Q: What does r²SCAN+rVV10 give for CdI2-type palladium ditelluride?
A: The spin polarisation of the current, negative for the minority spin is 0.0 %, the root-mean-square Fermi velocity is 7.84 10⁵ m/s, the lowest plasma frequency of any direction is 5.17 eV, the resistivity times mean free path is 13.7 10⁻¹⁶ Ω m², the resistivity times mean free path, along the best axis is 13.0 10⁻¹⁶ Ω m² and the resistivity times mean free path, along the worst axis is 15.2 10⁻¹⁶ Ω m².